the H-transfer step from adsorbed (CH3)3CNH to the W(110) surface, (CH3)3CNH* → (CH3)3CN* + H* was studied in r2SCAN+rVV10//rev-vdW-DF2 (remark: not checked against measurements), where its reaction energy with each species adsorbed separately equals -1.41 eV.
Within r2SCAN+rVV10//rev-vdW-DF2, the ring-opening step cyclo[BBB]* → BBB* on the Rh(111) surface (remark: not checked against measurements; the slab's lower magnetic state isn't used) is found to have a reaction energy with each species adsorbed separately of -0.99 eV.
The reaction Al-N + NH3 → Al-NH2 + H-N of one molecule with one Al-N bond in amorphous AlN (at one 2.06 Å bond picked as typical, with the attacked Al bonded to 4 N, and the leaving N to 5 Al at angles of 90°, 96°, 110° and 154° to the bond) was studied in PBE0-D3(BJ) on r2SCAN+rVV10 geometries (remark: the same calculation in r2SCAN+rVV10 missed its lab check on reaction energies; a learned potential made the glass; other bonds change too; the search is unsure in glasses with a metal; the molecule falls apart with no barrier; includes a lasting rearrangement of the glass), where its product-state energy with the free molecule plus empty glass as the zero of energy (negative = more stable) equals 2.63 eV.
Within RPBE//rev-vdW-DF2, the reaction Cu(C2H5)* → Cu* + C2H5* on Al-terminated θ-CuAl2(001) (remark: this method puts whole depositions too far uphill; the surface itself rearranges) is found to have a reaction energy with each species adsorbed separately of -0.01 eV.
Within optB88-vdW//rev-vdW-DF2, the reaction Co(EtCp)2* + H* → Co(EtCp)* + EtCpH* on Si-terminated CoSi2(111) (EtCpH: 1-ethylcyclopentadiene) (remark: this method puts whole depositions too far uphill) is found to have a reaction energy with each species adsorbed separately of -1.16 eV.
Within r2SCAN+rVV10//rev-vdW-DF2, the loss of one H atom from adsorbed NHNH to the N/Ti-terminated TiN(100) surface, leaving NHN* and H* (remark: not checked against measurements) is found to have a reaction energy with each species adsorbed separately of 0.83 eV.
The reaction N-H* + MoCl5 → N-MoCl4* + HCl at a full inhibitor layer of butylamine (bound by BuNH2 → C4H11N*; 1.7 per nm²), less one molecule per cell, on amorphous Si3N4 surface with 4.3 NH2 nm⁻² and 4.3 NH nm⁻² (1.16 nm² cell) was studied in optB88-vdW//r2SCAN+rVV10 (remark: not checked against measurements; its edge-sharing tetrahedra may be unusually reactive; one patch of a glass that a learned potential made; the slab has a lower form), where its energy of the adsorbed products relative to the separated reactants equals -1.88 eV.
Within RPBE//rev-vdW-DF2, splitting of chemisorbed TaI4 into adsorbed TaI3 and an iodine adatom on Al-terminated Al3Ta(110) (remark: this method puts whole depositions too far uphill) is found to have a reaction energy with each species adsorbed separately of -0.60 eV.
The reaction SiMe3* → SiMe2* + Me* (further dissociation; following SiMe3(NMe2) → SiMe3* + NMe2*; the grafted Si is bonded to three Mo of the surface) on clean Mo(110) (1.12 nm² cell) was studied in r2SCAN+rVV10 (remark: not checked against measurements), where its reaction energy, E(products) − E(reactants) equals 0.07 eV and its reaction energy to the product, at the best site found equals -0.31 eV.
Me-amd loss from adsorbed Al(Me-amd)I2, giving AlI2* + Me-amd*, on Al/Rh-terminated RhAl(110) (Me-amd: N,N'-dimethylacetamidinate) was studied in rev-vdW-DF2 (remark: this method puts whole depositions too far uphill; a bond is so stretched that an adsorbate may be little more than its pieces; a pose with a barely broken bond is lower), where its reaction energy with each species adsorbed separately equals 1.16 eV.
Al–I bond cleavage (Al(CH3CH(CH2)CH3)3I* → Al(CH3CH(CH2)CH3)3* + I*) on the Al/Sc termination of Al3Sc(111) was studied in rev-vdW-DF2 (remark: this method puts whole depositions too far uphill; an adsorbate has partly split), where its reaction energy with each species adsorbed separately equals -0.41 eV.
Within r2SCAN+rVV10//rev-vdW-DF2, the elementary step NH3* + * → NH2* + H* on C54-TiSi2(111) with Si termination (remark: not checked against measurements) is found to have a reaction energy with each species adsorbed separately of -0.38 eV.
The reaction 2 P (top layer) → P2(g) + a dimer vacancy (desorption of a group V dimer) at the two atoms of one dimer (bare P and bare P) on clean Si(001)-2×1, strained by +3.0% in its plane (2.51 nm² cell) was studied in rev-vdW-DF2//r2SCAN+rVV10 (remark: not checked against measurements), where its energy change of reaction, final state = separated products equals 4.66 eV.
Within RPBE//rev-vdW-DF2, Cl elimination from cyclo[C(CH3)(SiCl2)CHCHCHCH]* to give cyclo[C(CH3)(SiCl)CHCHCHCH]* + Cl* on the Si-terminated (011) face of PtSi (b < a < c) (remark: not checked against measurements; the surface itself rearranges) is found to have a reaction energy with each species adsorbed separately of -0.32 eV.
Within RPBE//r2SCAN+rVV10, the reaction Ga (second layer) + Si (top layer) → Ga (top layer) + Si (second layer) (direct exchange between the top two layers; the two bonded atoms swap places directly, with no adatom or vacancy to help) on clean Si(001)-2×1 (2.36 nm² cell) (remark: not checked against measurements; a bare dimer is flat rather than buckled in some state) is found to have a reaction energy, E(products) − E(reactants) of -0.57 eV and a reaction energy to the product, at the best site found of -0.64 eV.
Within optB88-vdW//rev-vdW-DF2, CH3CH(CH3)NCCHNC(CH3)CH3* dissociation into CH3CH(CH3)NCCH* and CH3C(CH3)N* on the Co/Si-terminated CoSi(100) surface (remark: not checked against measurements) is found to have a reaction energy with each species adsorbed separately of -0.16 eV.